DFT results

compound  symmetry  system  theory  remark  result
aluminium niobate  F-43m, No. 216  pressurized to 2 GPa  DFT-PBEsol  without LO-TO splitting  highest optical phonon frequency at Γ 1060 cm^-1
B3InN4  Cm, No. 8  biaxially strained by +1% in the (001) plane, cell otherwise fixed  DFT-r2SCAN  -  E(ε) − E(0) 3.600 meV/atom; average of the two in-plane principal stresses (tension taken as positive) 7.039 GPa
ordered Ba0.5Sr0.5TaO3  P4/mmm, No. 123  -  MACE-MPA-0 (machine-learned potential)  -  Hill shear modulus 71.32 GPa; E_VRH 187.9 GPa; elastic stiffness constant C11 321.2 GPa; elastic stiffness constant C12 97.06 GPa; elastic stiffness constant C13 95.61 GPa; elastic stiffness constant C33 320.3 GPa
ordered In0.5Ga0.25Al0.25P0.75Sb0.25  Cm, No. 8  +1% (001) biaxial strain  DFT-HSE06  -  lowest zone-centre optic mode frequency (negative when imaginary) 64.14 cm^-1
ordered Al0.5In0.5N  P-4m2, No. 115  uniaxially strained by +2% along [100]  r2SCAN+D3(BJ)  -  E(ε) − E(0) 3.603 meV/atom; uniaxial stress (+ tensile, − compressive) 4.478 GPa
Mg2Rh  C2/c, No. 15  -  DFT (LDA)  -  cell volume per atom 15.8 A^3/atom
C4TiV2W  Pmm2, No. 25  -  SevenNet-0 (machine-learned potential)  -  Hill shear modulus 120.4 GPa; E_VRH 319.6 GPa; Hill-averaged Poisson ratio 0.327; polycrystalline longitudinal sound velocity 7.631 km/s; polycrystalline transverse sound velocity 3.869 km/s; Debye temperature (elastic) 602.4 K
Au2GaTa  Cmmm, No. 65  -  DFT-PBEsol  -  N(E) within ~0.4 eV of EF 0.476 states/eV per atom; maximum phonon frequency at Γ (simulation cell) 151.8 cm^-1